Simulation summary

crystal; symmetry; case; functional; result
carbon; -; free-standing 2D crystal, ε_biax = -2.4% in plane; LCBOP (force field); lowest optical phonon frequency at Γ (imaginary shown as negative) 794.5 cm^-1
NaLiNb2O6; R3; -; GGA-PBEsol; "a-axis length 5.273 Å; lattice constant c 14.82 Å; volumetric mass density 4.352 g/cc; mean nearest-neighbour distance 1.962 Å; smallest first-neighbour distance of lithium 2.205 Å; longest Li bond length in the first coordination shell 2.273 Å"
tetragonal Co2IN; P-4m2, tetragonal; -; PET-MAD-S 1.6 (machine-learned potential); lowest optical phonon frequency at Γ (imaginary shown as negative) 62.44 cm^-1
rhombohedral AsBGaSb; R3m, rhombohedral; -; HSE06 hybrid DFT; calculated minimum direct band gap 1.429 eV